Calculated properties

At the ωB97M-V/C-PCM//B3LYP-D4 level, the aqueous-phase hydrolysis of the In-N linkage by water in the In(NH$_{2}$)$_{2}$(NH$_{3}$)-NHIn(NH$_{2}$)$_{2}$(NH$_{3}$) cluster representing InN (3 further explicit waters, in pure water, hydrolysis) (remark: this method missed its lab check; includes the metal's uptake of water; the metal may hold too few waters; forms with a further bridge, which can be much lower, were left out) shows a ΔG of the reactant complex vs. separated reactants (25 °C) of -164.5 kJ/mol, a Gibbs free energy of activation for In–N bond cleavage at 25 °C relative to the separated reactants of -124.4 kJ/mol and a ΔG(separated reactants → product complex) at 25 °C of -140.9 kJ/mol.